DFT results

[r²SCAN+U] Ruddlesden–Popper La₄Co₃O₁₀ (space group I4/mmm, #139): crystal density = 7.13 g/cm^3, formation energy ΔEcp relative to the most competing phases = 23 meV atom⁻¹, D(EF) = 0.06 per eV per atom